tetragonal Ba2ZrSnO6 in P4/mmm, No. 123
functional: r2SCAN
remark: doubtful
harmonic mean of the directional hole effective masses: 1.196 m_e